Computed values

Task: estimate the HSE06 result for BaGa2Se2Te2 in Cccm.
Answer: volume 33.1 Å³/atom